clean (110) surface of molybdenum, reaction Mo(CO)6 → Mo(CO)6* (between the inhibitors) at a full inhibitor layer of trimethylamine (bound by NMe3 → C3H8N* + ½ H2; 3.3 per nm²), 1.54 nm² periodic slab model
functional: r2SCAN+rVV10
remark: not checked against measurements
ΔE_rxn (separated reactants → adsorbed products): -2.49 eV

surface reaction cyclo[CH(SiCl₃)CHCHCHCH](ads) → Cp(ads) + SiCl₃(ads) on Si-terminated C49-TiSi₂(021) (a < c < b setting)
functional: RPBE//rev-vdW-DF2
remark: not checked against measurements
ΔE of reaction with adsorbates at infinite separation: -0.10 eV

reaction Ti(CH3CH(CH3)O)(NH)* → Ti(CH3CH(CH3)O)N* + H* on N/Ti-terminated TiN(100)
functional: rev-vdW-DF2
remark: this method puts whole depositions too far uphill
ΔE of reaction with adsorbates at infinite separation: 1.04 eV

(2×1)-reconstructed Si(100) carrying one F on every dimer atom, etch step (*Si)SiF3 + F(g) → *Si• + SiF4(g) (F• breaking the last Si-Si back bond; once the site has reacted with 2 F2; Ge in place of one of the site's Si neighbours), in-plane supercell area: 1.18 nm2
functional: rev-vdW-DF2//r2SCAN+rVV10
remark: not checked against measurements
reaction energy ΔE = E(separated products) − E(separated reactants): -4.43 eV

formation of Hhfac* and NH₂* from hfac* and NH₃* on Cu(111), Hhfac: hexafluoroacetylacetone (enol), hfac: hexafluoroacetylacetonate
functional: RPBE//rev-vdW-DF2
remark: not checked against measurements
ΔE of reaction with adsorbates at infinite separation: 0.33 eV

Al(CH₃)I₂* ⟶ Al(CH₃)I* + I* at the Al-terminated (110) facet of γ-phase TiAl
functional: r2SCAN+rVV10//rev-vdW-DF2
remark: this method puts whole depositions too far uphill; the slab's lower magnetic state isn't used
ΔE of reaction with adsorbates at infinite separation: 0.01 eV

the reaction CHCH(CH)O* + O* → CHCH(C)O* + OH* on Ir(211)
functional: rev-vdW-DF2
remark: not checked against measurements
ΔE of reaction with adsorbates at infinite separation: 0.25 eV

reaction NbH2Cp2* → NbHCp2* + H* on Si-terminated NbSi2(10-12)
functional: r2SCAN+rVV10//rev-vdW-DF2
remark: this method puts whole depositions too far uphill
ΔE of reaction with adsorbates at infinite separation: -0.03 eV

decomposition of adsorbed BN(C(CH₃)(NCH₃))(CH₃) to adsorbed Me-amd and an adsorbed boron atom on Ru(101̄5), Me-amd: N,N'-dimethylacetamidinate
functional: RPBE//rev-vdW-DF2
remark: not checked against measurements
ΔE of reaction with adsorbates at infinite separation: 0.16 eV

a-SiO₂ (4.1 OH/nm²), reaction [C2H3O2]* + Mo(NtBu)2(NMe2)2 → NMe2* + [C2H3O2]Mo(NtBu)2(NMe2) (Mo(NtBu)2(NMe2)2 = bis(tert-butylimido)bis(dimethylamido)molybdenum) at a full inhibitor layer of acetic acid (bound by AcOH + OH* → C2H3O2* + H2O; 3.4 per nm²), 1.45 nm² periodic slab model
functional: rev-vdW-DF2//r2SCAN+rVV10
remark: not checked against measurements; one patch of a glass that a learned potential made; the slab has a lower form
ΔE_rxn (separated reactants → adsorbed products): -0.71 eV
net reaction energy with reactants and products at infinite separation: 0.15 eV

amorphous Si2N2O with 1.7 NH2, 3.4 OH and 3.4 NH per nm², reaction O-H* + PCl3 → O-PCl2* + HCl, 1.18 nm² cell
functional: rev-vdW-DF2//r2SCAN+rVV10
remark: not checked against measurements; its edge-sharing tetrahedra may be unusually reactive; one patch of a glass that a learned potential made; the adsorbed by-product has given its proton to another atom; the slab has a lower form
ΔE_rxn (separated reactants → adsorbed products): -1.14 eV
E_des of the gaseous product: 0.85 eV

MoOBr₂(ads) → MoBr₂(ads) + O(ads) on Si-terminated tetragonal MoSi₂(112)
functional: RPBE//rev-vdW-DF2
remark: this method puts whole depositions too far uphill
ΔE of reaction with adsorbates at infinite separation: -0.74 eV

adsorbate reaction BF* + H* ⟶ HF* + B* on the (211) surface of rhodium
functional: r2SCAN+rVV10//rev-vdW-DF2
remark: not checked against measurements; the slab's lower magnetic state isn't used
ΔE of reaction with adsorbates at infinite separation: 1.49 eV

the reaction NH* → H* + N* on Al-terminated RuAl(100)
functional: RPBE//rev-vdW-DF2
remark: not checked against measurements
ΔE of reaction with adsorbates at infinite separation: 0.20 eV

the reaction CH3OH* → CH3O* + H* on Al-terminated θ-CuAl2(001)
functional: optB88-vdW//rev-vdW-DF2
remark: not checked against measurements
ΔE of reaction with adsorbates at infinite separation: -1.04 eV

a-Si₃N₄ surface bearing 4.3 NH₂ groups and 4.3 NH groups per nm², reaction Ru(chd)(CO)3 → Ru(chd)(CO)2* + CO (Ru(chd)(CO)3 = tricarbonyl(1,3-cyclohexadiene)ruthenium) at a full inhibitor layer of butanal (bound by butanal → C4H8O*; 0.9 per nm²), 1.16 nm² periodic slab model
functional: r2SCAN+rVV10
remark: not checked against measurements; its edge-sharing tetrahedra may be unusually reactive; one patch of a glass that a learned potential made; the slab has a lower form
ΔE_rxn (separated reactants → adsorbed products): 0.20 eV
net reaction energy with reactants and products at infinite separation: 0.44 eV